Calculated properties

Crystal; System; Theory; Remark; Result
amorphous Si3N4 surface with 4.3 NH2 nm⁻² and 4.3 NH nm⁻²; "reaction Mo(NtBu)2(NMe2)2 → MoC12H30N4* (in which the surface's N-Si bond parts; Mo(NtBu)2(NMe2)2 = bis(tert-butylimido)bis(dimethylamido)molybdenum), 2.33 nm² cell"; HSE06-D3(BJ)//r²SCAN+rVV10; "not checked against measurements; its edge-sharing tetrahedra may be unusually reactive; one patch of a glass that a learned potential made; other bonds change too; the slab has a lower form"; reaction energy from the separated reactants to the adsorbed products, with the surface annealed -1.91 eV
adsorbate-free W(110); "N atom (in C6H18N3Ti; bonded to 2 C and Ti, and to W of the surface; one of 2 alike) of the adsorbed product of the step Ti(NMe2)4 → Ti(NMe2)3* + NMe2*, coverage 0.88 per nm²"; r²SCAN+rVV10; the product may have lower forms; "min. N-C bond distance 1.47 Å; longest N-C bond distance 1.48 Å; bond length d(N-Ti) 2.13 Å; length of the N-W bond to the substrate 2.20 Å; vertical offset Δz from the highest non-H atom of the pre-adsorption surface 2.4 Å"
B atom adsorbed on Mo(110) at a B precoverage of 23.2 nm⁻²; 1.12 nm² cell; rev-vdW-DF2; this method missed its lab check on clean surfaces; "energy of formation from BH3(g) and H2(g) -1.86 eV; E_ads − E_ads(clean surface), positive if weaker -0.89 eV"
OH-covered wurtzite CoO(0001) (5.7 bridging OH/nm²) as a model for the native oxide on Co; "reaction [C4H9S]* + Hf(NMe2)4 → NMe2* + [C4H9S]Hf(NMe2)3 (Hf(NMe2)4 = tetrakis(dimethylamido)hafnium) at a full inhibitor layer of butanethiol (bound by BuSH + OH* → C4H9S* + H2O; 5.7 per nm²), 1.40 nm² cell, gas at 10 Pa"; transition-state theory on optB88-vdW//r²SCAN+rVV10; "not checked against measurements; from a constrained structure, not a true saddle; the final products' energy is unknown; this method nearly closes the oxide's gap; with estimated vibrations"; "log10 of the site-normalized net reaction rate in s⁻¹ at 150 °C, with competing channels neglected -98.3; log10 of the site-normalized net reaction rate in s⁻¹ at 250 °C, with competing channels neglected -80.5; log10 of the site-normalized net reaction rate in s⁻¹ at 350 °C, with competing channels neglected -68.4"
adsorbate-free Ru(0001); "surface Ru atom (bonded to 9 Ru, and to Cl of the adsorbate; level with the adsorbate-free surface's top heavy atom; one of 3 alike) beside reacted SiMe3Cl (split into C3H9Si (on Ru) and Cl (on Ru)), coverage 0.99 per nm²"; r²SCAN+rVV10; other products may be lower; "shortest Ru–Ru bond length 2.57 Å; longest Ru–Ru bond length 2.76 Å; d(Ru–Cl_ads) 2.49 Å"
amorphous gallium-zinc oxide (1:2 Ga:Zn); "O atom (bonded to 2 Ga and 1 Zn; 3.54 Å from the defect) at interstitial H (charge -1; as a hydroxyl; nearest metals Ga at 2.3 Å, Zn at 2.4 Å, Ga at 2.7 Å, Ga at 2.8 Å and Zn at 2.9 Å)"; HSE06 on r²SCAN geometries; "such values missed their lab check; a learned potential made the glass; metals trap two of the electrons, and in HSE06 such forms are almost never as stable as charge +1"; ¹⁷O quadrupolar coupling constant C_Q 5.64 MHz
Tb-doped polar orthorhombic Hf0.5Zr0.5O2 (Pca2₁) with Tb on 12.5% of cation sites and charge-compensating vacancies on 3.12% of O sites; stress-free, one quasi-random Hf14Zr14Tb4O62 cell, single domain, axis 1 the long one and 3 along the polarization as counted from fluorite; DFT (PBEsol); not checked against measurements; "31 component of the piezoelectric strain tensor d 2.9 pm/V; 32 component of the piezoelectric strain tensor d -3.5 pm/V; 15 component of the piezoelectric strain tensor d 4.6 pm/V; 24 component of the piezoelectric strain tensor d 11.3 pm/V"
clean copper (111) surface; "bis(ethylcyclopentadienyl)ruthenium adsorbed on a full inhibitor layer of 3-hexyne (bound by hexyne → C6H9* + ½ H2; 2.7 per nm²), 1.48 nm² cell, gas at 10 Pa"; transition-state theory on rev-vdW-DF2//r²SCAN+rVV10; "not checked against measurements; with estimated vibrations"; common logarithm of the fraction of sites occupied by the intact molecule at equilibrium at 250 °C, disregarding reactions -9.8